Calculated properties

compound, system, functional, remark, energy relative to AbA BaC stacking [meV per unit cell], interlayer distance between facing atomic planes [Å]
bilayer of PtSSe (Se-Pt-S from the bottom) on H-MoTe2 in AbA CbA stacking, "atomic planes listed from the bottom, A/B/C for anions, layers strained to share one in-plane unit cell", optB86b-vdW, not checked against measurements; sensitive to the choice of valence shells, 21.12, 3.295